Simulation summary

Ti2CN (space group I41/amd, tetragonal), Cl at a vacancy trap on the C sublattice, Cl with 6 Ti, 5 N, 7 C neighbours, one N relocated from its own site to a site of C, energy includes forming the vacancy, μ(Cl) from Cl2(g), μ(C) of the removed atom from pure C; PBEsol on rescaled r2SCAN geometries (remark: not checked against measurements); solution energy without ZPE correction: 1.45 eV; heat of solution with the ZPE correction calculated in r2SCAN: 1.50 eV
InGaZnO4 glass, one Ne atom, guest in the most stable position of one cell, its centre 1.12 Å from the nearest atom of the empty glass, nearest guest–host pair Ne–O at 2.58 Å; r2SCAN on r2SCAN+rVV10 geometries (remark: not checked against measurements; a learned potential made the glass; bonds of the glass change); incorporation energy E_inc (free-gas reference, negative means bound): 0.62 eV
interstitial Ti impurity in hydrogenated silicon carbonitride dielectric (amorphous SiCN:H, [H] = 21 at.%), charge state +4, E_F at midgap, averaged over the lowest-energy site of each cell; HSE06 on r2SCAN geometries (remark: not checked against measurements; the glass is a bond-switching model; the guest binds to a flaw of the glass in some cells; the glass settled further in some cells); solution energy relative to an isolated Ti atom: -1.16 eV
ZrSi2 (space group Cmcm, orthorhombic), substitutional Bi impurity at the Si site (Bi_Si), lowest-energy inequivalent site; DFT-r2SCAN (remark: not checked against measurements); Bi impurity formation energy, referenced to bulk Bi and bulk Si: 1.84 eV
an extra Co atom in phosphosilicate glass with one P to eight Si, charge +3, Fermi level at mid-gap, mean over cells' lowest sites; HSE06 on r2SCAN geometries (remark: not checked against measurements; the glass is a bond-switching model; charge or spin leaves the guest in some cells; an electronic state is unsure); solution energy relative to an isolated Co atom: 2.67 eV
VN (space group P-6m2, hexagonal), substitutional Sc impurity at the vanadium site (Sc_V); PBEsol on r2SCAN geometries (remark: not checked against measurements); Sc impurity formation energy, referenced to bulk Sc and bulk V: 1.21 eV
MoN (space group Pnma, orthorhombic), Nb interstitial (Nb_i); RPBE on r2SCAN geometries (remark: not checked against measurements; the perfect host can distort, which makes this less sure; it pushes an atom of Mo off its site); heat of solution of Nb from bulk niobium: 6.45 eV
RuTi (space group Pm-3m, cubic), F at a vacancy trap on the Ru sublattice, F adjacent to 1 Ru and 4 Ti, including the cost of creating the Ru vacancy, relative to gas-phase F2 and pure ruthenium; DFT-r2SCAN (remark: not checked against measurements); solution energy without ZPE correction: -0.06 eV; zero-point-corrected energy of solution ΔE_sol: -0.04 eV
RhSi (space group Pnma, orthorhombic), I at a vacancy trap on the Si sublattice, 6 Rh and 4 Si around I, counting Si vacancy formation relative to pure Si, I supplied by HI with loss of H2; DFT-r2SCAN (remark: not checked against measurements); solution energy without ZPE correction: 3.79 eV; zero-point-corrected energy of solution ΔE_sol: 3.81 eV
additional hafnium atom in the amorphous TiN matrix, relaxed from the largest voids, site-averaged; RPBE on r2SCAN geometries (remark: not checked against measurements; a learned potential made the glass; an estimate, as the glass settled further at some sites); insertion energy relative to bulk Hf: -0.50 eV
TiSi2 (space group Fddd, orthorhombic), substitutional Cr impurity at the Si site (Cr_Si), element-rich limits at μ_i = μ_i(pure element) or where a vacancy formation energy reaches zero, other compounds neglected; RPBE on r2SCAN geometries (remark: not checked against measurements); Cr impurity formation energy in the Ti-rich limit, referenced to bulk Cr: 0.96 eV; Cr impurity formation energy in the Si-rich limit, referenced to bulk Cr: 1.73 eV
TaSi2 (space group P6222, hexagonal), substitutional Os impurity at the Si site (Os_Si), element-rich limits at μ_i = μ_i(pure element) or where a vacancy formation energy reaches zero, other compounds neglected; DFT-r2SCAN (remark: not checked against measurements); Os impurity formation energy in the Ta-rich limit, referenced to bulk Os: 1.30 eV; Os impurity formation energy in the Si-rich limit, referenced to bulk Os: 1.99 eV
additional iridium atom in the amorphous MgAl2O4 matrix, charge state q = 0, lowest-energy site per supercell, averaged over supercells; DD-PBE0 on r2SCAN geometries (remark: not checked against measurements; a learned potential made the glass); solution energy relative to an isolated Ir atom: -1.77 eV
additional cobalt atom in the amorphous As2Se3 matrix, charge state +3, E_F at midgap, averaged over the lowest-energy site of each cell; DD-PBE0 on r2SCAN geometries (remark: not checked against measurements; a learned potential made the glass; charge or spin leaves the guest in some cells; an electronic state is unsure; the guest binds to a flaw of the glass in some cells); solution energy relative to an isolated Co atom: -2.58 eV
Ni2Si (space group Pnma), Al on Si's site; PBEsol on r2SCAN geometries (remark: not checked against measurements); Al impurity formation energy, referenced to bulk Al and bulk Si: 0.16 eV
V2AlC (space group P63/mmc, hexagonal), B at a vacancy trap on the Al sublattice, 6 V and 6 Al around B, counting Al vacancy formation relative to pure Al, B chemical potential set by its α-rhombohedral phase; DFT-r2SCAN (remark: not checked against measurements); solution energy without ZPE correction: 2.24 eV
NbC (space group Fm-3m, cubic), substitutional Pd impurity at the C site (Pd_C), element-rich limits at μ_i = μ_i(pure element) or where a vacancy formation energy reaches zero, other compounds neglected; optB86b-vdW on r2SCAN geometries (remark: not checked against measurements); Pd impurity formation energy in the Nb-rich limit, referenced to bulk Pd: 2.97 eV; Pd impurity formation energy in the C-rich limit, referenced to bulk Pd: 3.09 eV
RhAl (space group Pm-3m), Ca on Al's site; RPBE on r2SCAN geometries (remark: not checked against measurements); Ca impurity formation energy, referenced to bulk Ca and bulk Al: 2.09 eV
TiSi2O6 glass, one N2 molecule, guest in the most stable position of one cell, its centre 3.01 Å from the nearest atom of the empty glass, nearest guest–host pair N–O at 2.95 Å; r2SCAN+rVV10 (remark: not checked against measurements; a learned potential made the glass); incorporation energy E_inc (free-gas reference, negative means bound): -0.28 eV; zero-point vibrational energy (ZPVE) correction to the solution energy: 0.03 eV
an extra Pt atom in hydrogenated amorphous silicon carbonitride (SiCN:H) with 39% H, charge -1, Fermi level at mid-gap, mean over cells' lowest sites; r2SCAN+rVV10 on r2SCAN geometries (remark: not checked against measurements; the glass is a bond-switching model); insertion energy relative to bulk Pt: 1.73 eV; solution energy relative to an isolated Pt atom: -4.38 eV
IrAl (space group Pm-3m, cubic), substitutional Pt impurity at the Ir site (Pt_Ir); DFT-r2SCAN (remark: not checked against measurements; the ideal crystal is unstable in this method); Pt impurity formation energy, referenced to bulk Pt and bulk Ir: 0.57 eV
Ti (space group P63/mmc, hexagonal), substitutional Cr atom (Cr_Ti); DFT-r2SCAN (remark: not checked against measurements); heat of solution of Cr from bulk chromium: 0.60 eV
Ta4N5 (space group I4/m, tetragonal), substitutional Ga impurity at the N site (Ga_N), most stable of the symmetry-inequivalent sites, chemical-potential limits from the pure elements or the onset of spontaneous vacancies, other compounds neglected; RPBE on r2SCAN geometries (remark: not checked against measurements); Ga impurity formation energy in the Ta-rich limit, referenced to bulk Ga: 2.75 eV; Ga impurity formation energy in the N-rich limit, referenced to bulk Ga: 4.16 eV
MgAl2O4 glass, one H2O molecule, guest in the most stable position of one cell, its centre 1.96 Å from the nearest atom of the empty glass, nearest guest–host pair H–O at 1.49 Å; r2SCAN on r2SCAN+rVV10 geometries (remark: not checked against measurements; a learned potential made the glass; for the intact gas, which may also react with the glass); incorporation energy E_inc (free-gas reference, negative means bound): -0.26 eV
AuAl2 (space group Fm-3m, cubic), Br at a vacancy trap on the Au sublattice, Br neighboring 8 Al, incl. Au vacancy formation, μ_Br from HBr with H2 as product, μ_Au from pure Au; PBEsol on rescaled r2SCAN geometries (remark: not checked against measurements); solution energy without ZPE correction: 3.28 eV; heat of solution with the ZPE correction calculated in r2SCAN: 3.26 eV
GeS2 glass, one Ne atom, guest in the most stable position of one cell, its centre 3.21 Å from the nearest atom of the empty glass, nearest guest–host pair Ne–S at 3.21 Å; r2SCAN on r2SCAN+rVV10 geometries (remark: not checked against measurements; a learned potential made the glass); incorporation energy E_inc (free-gas reference, negative means bound): -0.04 eV
additional lanthanum atom in the amorphous MgSiO3 matrix, charge state q = 0, lowest-energy site per supercell, averaged over supercells; DD-PBE0 on r2SCAN geometries (remark: not checked against measurements; a learned potential made the glass; charge or spin leaves the guest in some cells; an electronic state is unsure; the glass settled further in some cells); solution energy relative to an isolated La atom: -3.36 eV
additional iridium atom in the amorphous ZrO2 matrix, charge state +1, E_F at midgap, averaged over the lowest-energy site of each cell; DD-PBE0 on r2SCAN geometries (remark: not checked against measurements; a learned potential made the glass); solution energy relative to an isolated Ir atom: -4.33 eV
NiSi (space group Pnma, orthorhombic), substitutional La impurity at the Ni site (La_Ni); optB86b-vdW on r2SCAN geometries (remark: not checked against measurements); La impurity formation energy, referenced to bulk La and bulk Ni: 4.55 eV
an extra Sr atom in amorphous Si2N2O, charge +1, Fermi level at mid-gap, mean over cells' lowest sites; DD-PBE0 on r2SCAN geometries (remark: not checked against measurements; a learned potential made the glass; charge or spin leaves the guest in some cells; the guest binds to a flaw of the glass in some cells); solution energy relative to an isolated Sr atom: -3.25 eV
additional platinum atom in the amorphous Ta4N matrix, relaxed from the largest voids, site-averaged; RPBE on r2SCAN geometries (remark: not checked against measurements; a learned potential made the glass); insertion energy relative to bulk Pt: -1.60 eV
NiSi2 (space group Fm-3m, cubic), substitutional Fe impurity at the Si site (Fe_Si), element-rich limits at μ_i = μ_i(pure element) or where a vacancy formation energy reaches zero, other compounds neglected; DFT-r2SCAN (remark: not checked against measurements); Fe impurity formation energy in the Ni-rich limit, referenced to bulk Fe: -0.27 eV; Fe impurity formation energy in the Si-rich limit, referenced to bulk Fe: -0.10 eV